When MoO$_4$Tl (I4$_1$/a) (no spin) is calculated with r²SCAN, the mass density is 7.20 g/cm3, the energy of cohesion is 4.84 eV/atom and the Fermi-level density of states is 0.179 per eV per atom.